Calculations on thermal ALD of Cu on Cu(111) from Cu(hfac)2, then NH3, then H2 (doses: 10 Pa for 2 s then 100 Pa for 10 s then 100 Pa for 10 s, with 5 s purges, hfac: hexafluoroacetylacetonate) with a mean-field microkinetic model on rev-vdW-DF2 (worse than guessing on published processes) (remark: this model missed its lab check; the precursor already loosens a ligand as it lands; the model has no sink for the precursor's carbon, so any that stays limits growth; self-limited growth, with solid C favoured) yield a net Cu growth per cycle (300 °C) of 0.55 atoms/nm².